First-principles data

B on C's site next to B on C's site in 3C-SiC (F-43m) (3C polytype, charge -1, spin 1/2, about C2v symmetry, nucleus: C with 4 Si at 1.87 to 1.90 Å, 3.11 Å from the atom with the most spin, mean of 4 alike) was studied in DFT-HSE06, where its smallest-magnitude principal component of the carbon-13 HFC tensor equals 0.48 MHz, its ¹³C hyperfine tensor eigenvalue with the second-largest absolute value equals 0.70 MHz, its ¹³C hyperfine tensor eigenvalue with the largest absolute value equals 3.70 MHz and its core-polarization correction to the ¹³C Fermi-contact hyperfine coupling equals -1.03 MHz.
Within r2SCAN ΔSCF on r2SCAN+rVV10 geometries, an O atom (bonded to Mo, and to Zn of the surface; one of 2 alike) of intact adsorbed MoO2Cl2 on wurtzite ZnO(10-10) fluorinated to 11.9 F/nm² (coverage 0.75 per nm²) (remark: not checked against measurements; the surface is metastable, as it has a lower form; partly dissociated, with a bond stretched by over 18%; at best metastable, as a reacted form is lower; a bond of the surface opens) is found to have a chemical shift ΔEb of the oxygen 1s binding energy relative to oxygen bonded to molybdenum in MoO2Cl2 vapour of -0.84 eV, an initial-state contribution to the O 1s core-level shift relative to O bonded to Mo in gas-phase MoO2Cl2 of 0.69 eV and a final-state component ΔE_final of the O 1s shift from O bonded to Mo in MoO2Cl2 gas of -1.53 eV.
gaseous GaF3(NCMe) (name: (acetonitrile)trifluorogallium) was studied in binary-encounter-Bethe (BEB) theory on G0W0 levels//ωB97X-D3(BJ) (remark: not checked against measurements), where its total ionization cross section at an incident electron energy of 200 eV equals 10.9 Å², its total ionization cross section at an incident electron energy of 500 eV equals 7.19 Å² and its total ionization cross section at an incident electron energy of 1000 eV equals 4.61 Å².
An O atom (bonded to 3 Ga; 2.92 Å from the defect) at interstitial H (charge -1; as H on metal; nearest metals Ga at 1.5 Å, Zn at 2.1 Å, Ga at 2.5 Å, Ga at 2.8 Å and Ga at 2.9 Å) in amorphous Ga-Zn oxide (Ga:Zn = 5:1) was studied in LAK on r2SCAN geometries (remark: such values missed their lab check; a learned potential made the glass; usually not the lowest form at this charge), where its ¹⁷O quadrupole coupling constant (C_Q) equals 4.75 MHz.
Within DFT-r2SCAN, an O atom (bonded to 2 In and 2 Ga; 3.65 Å from the defect) at an O vacancy holding two H (charge +2; as one H on metal and a hydroxyl; the missing O was bonded to 1 In and 2 Ga; nearest metals Ga at 1.8 Å, In at 2.2 Å, Ga at 2.5 Å, Ga at 3.4 Å and Ga at 3.8 Å) in amorphous indium gallium zinc oxide with an atomic ratio of In:Ga:Zn = 2:3:1 (remark: such values missed their lab check; a learned potential made the glass; the sign means little, as η is near 1) is found to have a ¹⁷O quadrupole coupling constant (C_Q) of 2.52 MHz and an EFG asymmetry parameter η of 0.91.
θ-CuAl2 with Ni substituted on Al sites at the (112)[1-10] symmetric tilt grain boundary (substituting for Al 1.4 Å from the boundary plane, one solute atom per 0.83 nm²) was studied in DFT-r2SCAN (remark: not checked against measurements), where its ΔE_seg from a substitutional site in bulk CuAl2 (negative = attractive) equals -0.77 eV.
Within DFT-HSE06, the S-Zr pair (S_O–Zr_Si) in α-quartz O2Si (P3_221, trigonal) (charge +1, spin 1/2, about C1 symmetry, nucleus: O with 2 Si at 1.61 to 1.62 Å, 3.24 Å from the atom with the most spin) is found to have a PAW-sphere p spin population of the atom of 0.009 electrons.
Within r2SCAN+rVV10, a reorganized form of the bare monoclinic HfO2 (001) facet after HBr adsorption to a coverage of 11.4 nm⁻² (1.05 nm² cell) (remark: a rebuilt layer, which a real surface needn't reach) is found to have an initial-state mean Bader charge of the surface oxygen atoms that go on to bond 1 added H of -1.31 e, an average Bader charge on surface O atoms with 1 added H, after surface modification of -1.31 e, an average backbond length to Hf before the modification for surface O bound to 1 of the added H (intact backbonds only) of 2.055 angstrom and a mean bond distance from surface O carrying 1 added H to its back-bonded Hf neighbours, intact bonds, after modification of 2.132 angstrom.
Within DFT-r2SCAN, an In atom (bonded to 6 O; 3.95 Å from the defect) at interstitial H (charge -1; as a hydroxyl; nearest metals In at 2.6 Å, In at 2.7 Å, In at 2.7 Å, In at 2.8 Å and In at 2.9 Å) in amorphous-phase In2O3 (remark: such values missed their lab check, which had only other elements; a learned potential made the glass; it may ionize in a larger cell; metals trap two of the electrons, and in HSE06 such forms are almost never as stable as charge +1; includes a lasting rearrangement of the glass) is found to have a ¹¹⁵In C_Q of -128 MHz and an EFG asymmetry parameter η of 0.05.
Within DFT-HSE06, the C-C pair (C_B–C_B) in hexagonal BN (at the measured lattice, charge +1, spin 1/2, about C2v symmetry, nucleus: N with 2 C at 1.39 Å and 1 B at 1.52 Å, 1.39 Å from the atom with the most spin) is found to have a PAW-sphere p spin population of the atom of -0.060 electrons.
Within DFT-r2SCAN, the Ca-Cl pair (Ca_Ga–Cl_O) in β-Ga2O3 (charge 0, on the Ga site with 6 O at 1.94 to 2.07 Å and the O site with 3 Ga at 1.84 to 1.94 Å) (remark: such values missed their lab check, which had only other elements) is found to have an initial-state Ga 2p BE shift vs. pristine bulk (one atom, 2.6 Å from defect center) of 0.41 eV, an initial-state Ga 2p BE shift vs. pristine bulk (one atom, 2.9 Å from defect center) of 0.85 eV and an initial-state Ga 2p BE shift vs. pristine bulk (one atom, 3.7 Å from defect center) of 0.05 eV.
Cd diffusion via vacancies in Os (P6_3/mmc, hexagonal) (on Os's site, paired with a vacancy of Os) was studied in DFT-r2SCAN, where its Bader charge of Cd in the lowest-energy configuration equals 0.39 e, its local magnetic moment on Cd in the most stable configuration equals 0 μB, its relaxation volume in the lowest-energy state equals 0.0 Å³ and its closest Cd-Os contact in the lowest-energy structure equals 2.69 angstrom.
Within HSE06//r2SCAN+rVV10, bare GaN(10-10) following chlorine adsorption, 12.2 × 10¹⁴ cm⁻² Cl added (0.99 nm² cell) (remark: a rebuilt layer, which a real surface needn't reach) is found to have a valence-band maximum (VBM) of the upper half-slab on the absolute vacuum scale of -7.72 eV and an E_CBM − E_vac for the slab's top half of -4.23 eV.
a single Al adatom at an A-type step on Al(111) with 50% Cu in the edge row, at every other site was studied in transition-state theory on RPBE with r2SCAN+rVV10's prefactor (remark: the same calculation in r2SCAN+rVV10 missed its lab check on barriers; the added element's arrangement is assumed; the prefactor is assumed, and may be tenfold off; only a scale, as the barrier is under 3 kT), where its Γex per path for step descent at 25 °C equals 2.9e+12 s⁻¹, its Γex per path for step descent at 100 °C equals 3e+12 s⁻¹, its Γex per path for step descent at 250 °C equals 3.1e+12 s⁻¹ and its Γex per path for step descent at 400 °C equals 3.1e+12 s⁻¹.
Os on the Zr site in monoclinic O2Zr (charge +1, spin 3/2, about C1 symmetry, nucleus: Zr with 7 O at 2.04 to 2.25 Å, 3.22 Å from the atom with the most spin) was studied in DFT-HSE06 (remark: hardly checked against measurements for such a metal; the isotropic part is numerically unsure by about 3 MHz; the isotropic part lacks core polarization), where its a_iso(⁹¹Zr) equals -7.40 MHz.
Within DFT-PBEsol, a (31-44) twin in hexagonal close-packed titanium (remark: the same calculation in r2SCAN missed its lab check; may depend on the cell's size) is found to have an interfacial energy of the grain boundary of 0.762 J/m².
Within DFT-r2SCAN, a Si vacancy with 3 added H atoms near the Si4O5N2/Si(001) interface (1.0 Å into the Si from interface 1) (remark: one site in one model; shallow levels aren't counted) is found to have a preferred charge state for a Fermi level at the Si valence-band edge of 1 e and a stable charge q with the Fermi energy at the bottom of the Si conduction band of 0.00 e.
[AsO3(H3SiO4)]²⁻ in aqueous solution (tetrahedral, singlet, ligand bound by 1 O, protonated at O ×3; ligand, in any protonation state: silicate) was studied in B3LYP-D4/C-PCM with 12 explicit outer waters, where its average distance from arsenic to the oxygen donor atoms of the ligand equals 1.795 angstrom, its average As–O(oxo) bond length equals 1.686 angstrom, its nHB donated to outer-shell waters equals 2 and its number of solute–outer water hydrogen bonds with the solute as acceptor equals 10.
The ligand transfer F* + BCl3 → Cl* + BFCl2, which hands Cl to a top Ga atom (originally bonded to 5 F; already with 1 Cl in place of as many F) on GaF3(01-12) at its fivefold site (2.01 nm² cell) was studied in rev-vdW-DF2//r2SCAN+rVV10 (remark: not checked against measurements), where its pre-reaction adsorption energy, negative for a bound state equals -0.90 eV.
Within r2SCAN+rVV10, the band of the symmetric Ru-F stretch of F bonded to three Ru (2 modes per cell) at the reacting site after the step WF5* → WF4* + F* (earlier: WF6 dissociates at its bond to F) on bare Ru(0001) (1.0 nm² cell) (remark: the product may have lower forms) is found to have an avg. bond length (stretching bonds) of 2.243 angstrom and a bond-parallel Cartesian force constant k∥ between the two bonded atoms of 2.2 eV/Å².
Within RPBE, a single Ir adatom at an Sn-substituted B-type step of Ir(111), with every second edge atom replaced by Sn (remark: the same calculation in r2SCAN+rVV10 missed its lab check on barriers; the adatom is metastable, as it's lower once it enters or rearranges the surface; the added element's arrangement is assumed) is found to have an energy barrier for an adatom at the upper step edge to descend by exchange with a step-edge atom of 0.392 eV and an Ehrlich–Schwöbel barrier via atomic exchange (saddle-point energy at the step minus that on the terrace) of 0.016 eV.
an unsupported 5-cation-layer slab model of the (111) surface of cubic fluorite CeO2 (Fm-3m) (with 5 HF taken up on each face per 51 Å² cell) was studied in r2SCAN+rVV10 (remark: not checked against measurements; some molecules are loosely bound and turn easily; sensitive to the arrangement of H; the k-mesh can miss a band edge), where its E_vac − E_CBM(bulk) averaged over both faces equals 5.86 eV.
Within rev-vdW-DF2, MoBr4(ads) → MoBr3(ads) + Br(ads) on Si-terminated Mo3Si(110), N(CH3)2-precovered at 3.7 nm⁻² (1.35 nm² cell) (remark: this method missed its lab check on clean surfaces' barriers; the layer rearranges into a higher form than its reference, and a lower one may exist; the search may have missed a lower arrangement of the layer; any barrier to entering the layer is left out) is found to have a transition-state energy referenced to the vapor-phase reactant of -2.02 eV.
F on O's site next to Mg on Hf's site in HfZrO4 (Pc) (polar orthorhombic phase, Hf and Zr in alternate (001) planes, charge 0, spin 1/2, on the O site with 1 Hf and 2 Zr at a mean 2.11 Å, about C1 symmetry, nucleus: O with 2 Hf at 2.02 to 2.21 Å and 1 Zr at 2.17 Å, 2.6 Å from the atom with the most spin) was studied in PBEsol on HSE06 geometries (remark: this charge is never the stable one), where its ¹⁷O A_iso equals -9.90 MHz, its A_dip(¹⁷O) (A∥ = A_iso + 2A_dip) equals -18.0 MHz, its ¹⁷O NQCC equals 1.67 MHz and its Voronoi spin population of the atom equals 0.114 electrons.
Within TASK, interstitial H near the interface of pseudomorphic Ge on Si(001) (5.8 Å into the Ge from interface 1, bonded to 2 Ge at charge +1, bonded to 1 Ge at charge -1) (remark: one site in one model; a charge may be bound only by the small cell; the same calculation in HSE06 missed its lab check) is found to have an effective Hubbard correlation energy U of the defect at charge 0 of -0.43 eV.
Within LAK on r2SCAN geometries, a Zn atom (bonded to 4 O; 3.22 Å from the defect) at an O vacancy with one H 3.9 Å away (charge -1; as H on metal; the missing O was bonded to 1 In and 3 Zn; the metals nearest to the vacant site are In at 1.7 Å, Zn at 1.8 Å, In at 2.4 Å, In at 2.5 Å and Zn at 3.2 Å) in In-Zn-O in the amorphous phase (In:Zn at. ratio 1:2) (remark: such values missed their lab check; a learned potential made the glass; it may ionize in a larger cell; metals trap two of the electrons, and in HSE06 such forms are almost never as stable as charge +1; includes a lasting rearrangement of the glass) is found to have a C_Q(⁶⁷Zn) of 17.6 MHz.
Within LAK with a full core hole on r2SCAN geometries, an O atom (neighbours Ga at 1.80 Å (which has 4 O), Ga at 1.82 Å (4 O), In at 2.20 Å (6 O); 2.54 Å from the defect) at an O vacancy (charge +2; the missing O was bonded to 1 In and 2 Ga; nearest metals Ga at 2.6 Å, In at 2.7 Å, In at 2.9 Å, Ga at 2.9 Å and Ga at 3.5 Å) in amorphous In-Ga oxide (In:Ga = 2:1) (remark: such values missed their lab check; a learned potential made the glass; includes a lasting rearrangement of the glass) is found to have an O K-edge absorption onset shift relative to the same atom without the defect of -0.64 eV and an O K-edge XANES centroid shift (same atom, with defect minus without) of -0.01 eV.
A Ga atom (bonded to 4 O; to 5 O without the defect; 2.37 Å from the defect) at an O vacancy holding two H (charge 0; as two H on metals; the missing O was bonded to 3 Ga; nearest metals Ga at 1.9 Å, Ga at 2.3 Å, Ga at 2.4 Å, Ga at 2.9 Å and Ga at 3.0 Å) in amorphous In-Ga oxide (In:Ga = 1:2) was studied in HSE06 on r2SCAN geometries (remark: such values missed their lab check; a learned potential made the glass), where its ⁷¹Ga C_Q equals 30.8 MHz.
The B-C pair (B_Si–C_N) in β-N4Si3 (on the N site with 3 Si neighbours at a mean 1.73 Å, net spin 0 μB at charge +2 and 1 μB at charge +1) was studied in HISS + one-dimensional multiphonon theory with HSE06 coupling (remark: depends on where the coupling is taken; such values missed their lab check badly, and real capture can be far faster), where its σp (direct multiphonon, 300 K, q = +1) equals 7.5e-22 cm².
Within r2SCAN+rVV10, polar orthorhombic Hf0.5Zr0.5O2 (space group Pca2₁) ((101) film at -1% biaxial strain, one quasi-random Hf16Zr16O64 cell, uniform polarization reversal with the polar and spacer layers swapping roles) (remark: this method missed its lab check; real films switch at far lower fields) is found to have an intrinsic coercive field from the maximum slope of the switching path, forward of 13.1 MV/cm and an intrinsic Ec from the steepest slope of the path (backward) of 12.8 MV/cm.
An ordered monolayer of the alcohol C18H38O (R-OH → RO* + ½ H2, R = octadecyl) on pristine Ta(110) was studied in BEEF-vdW on rev-vdW-DF2 geometries (remark: this kind of calculation missed its lab check), where its optimal packing density among 3.72, 4.35 and 5.21 (lowest energy per molecule) equals 4.35 molecules/nm².
Within DFT-PBEsol, the band of the Ge-B stretch of BH2 bonded to Ge and Si (mixed with the twist of BH2 bonded to Ge and Si; one mode per cell) at the reacting site after the step BH3(g) + H* → BH2* + H2(g) (at a surface Ge atom next to Si) on H-covered Si(001)-2×1 (2.4 nm² cell) (remark: not checked against measurements; the product may have lower forms) is found to have an IR intensity per cell with the field normal to the surface of 0.4 km/mol.